| crystal | space group | case | functional | remark | result |
|---|---|---|---|---|---|
| CeCoSb₂ | P4/nmm | - | r2SCAN | - | net magnetic moment μ 0.49 μB per atom |
| L12 MnPd₃ | Pm3̄m | (111) face, thickness t = 4.4 Å | r2SCAN | doubtful | DOS near EF (about ±0.2 eV) 0.668 states/eV per atom; spin polarization near the Fermi level -36.15 % |